Computed values

Crystal; Space group; Case; Method; Remark; Result
Cd₁₀SSe₅Te₄; P1, triclinic; As_Te (site 1 of 4), substituted fraction x = 1/8; r2SCAN0; doubtful: a missing or small moment may come from starting with too little spin, or none; "computed largest gap near EF 1.013 eV; total magnetic moment per cell 0.000 μB; maximum local spin moment 0.000 μB"
Co2Ag2Cu; -; (001) film, about 11 Å thick (on the ordered crystal's own axes), with Ru for the outermost Ag; r²SCAN; doubtful; work function 4.83 eV
VSnO₄; I4₁md, tetragonal; (110) face, 9.2 Å thick; HSE; doubtful; E_vac − E_CBM 5.82 eV
RbKMgH₄; I4mm, tetragonal; (100) face, 4.1 Å thick; sX-LDA; -; computed energy band gap 3.20 eV
MgNiSn₂; Cmmm, orthorhombic; (100) face, 9.2 Å thick; HSE12s; doubtful: it includes the strain energy of another functional's geometry; surface formation energy 0.82 J m-2
HfZrAuAg; P4mm, tetragonal; -; PET-OMAD-S (machine-learned potential); -; "elastic modulus C44 82.02 GPa; VRH Poisson's ratio 0.308; aggregate compressional wave velocity VP 4.033 km/s; vt (polycrystal) 2.126 km/s; θD from elastic constants 264.9 K"
cobaltite (cobalt sulfarsenide); -; (010) face, 11.0 Å thick; r²SCAN; -; E_vac − E_CBM 4.76 eV
Zr3AlSe; Cmcm; -; r²SCAN; -; "DOS near EF (about ±0.4 eV) 0.557 states/eV per atom; Voigt–Reuss–Hill shear modulus 55.65 GPa; aggregate Young's modulus Y (VRH) 142.9 GPa; VRH Poisson's ratio 0.284; aggregate compressional wave velocity VP 5.611 km/s; vt (polycrystal) 3.082 km/s"
MgTaGe; -; (001) surface slab, roughly 14 angstroms thick, using the ordered phase's crystallographic axes, outermost magnesium atoms replaced by aluminum; optB88-vdW; -; DOS near EF (about ±0.2 eV) 0.487 states/eV per atom
Zr₅TaSb₂; C2/c, monoclinic; P_Sb, substituted fraction x = 1/8; r²SCAN; -; DOS near EF (about ±0.4 eV) 0.781 states/eV per atom
ordered Hf₀.₅Zr₀.₅Ir₃; P4/mmm, tetragonal; W_Zr, substituted fraction x = 1/4; GGA-PBEsol; -; DOS near EF (about ±0.4 eV) 0.638 states/eV per atom
V₃Si₅Ge; C2, monoclinic; -; r²SCAN; -; "crystal density 5.267 g/cm3; mean NN distance 2.475 angstrom; unit-cell edge length a 4.575 angstrom; b lattice parameter 7.925 angstrom; unit cell dimension c 6.363 angstrom; conventional unit cell angle β 90.04 degrees"